Computed values

## Li2PbNiO4 [P2/c]
r²SCAN+U results
enthalpy of formation: -1.55 eV/atom

## RbGa5SnP6 [P3m1], temperature: 300
hybrid DFT (HSE06) results
lattice thermal conductivity along the most conductive direction at 300 K from the Boltzmann transport equation with HSE06: 14.52 W/m-K
average isotopically pure lattice thermal conductivity at 300 K (BTE, HSE06): 11.01 W/m-K
proportion of heat-carrying phonon scattering due to 4-phonon interactions at 300 K (Peierls-Boltzmann equation, HSE06 hybrid functional): 13.4 %
MFP below which phonons contribute 50% of κ_lat at 300 K (HSE06, BTE): 48.2 nm
κ_lat (a axis, 300 K, HSE06 BTE): 14.52 W/m-K
κ_lat along the b axis at 300 K from the phonon Boltzmann equation in HSE06: 14.52 W/m-K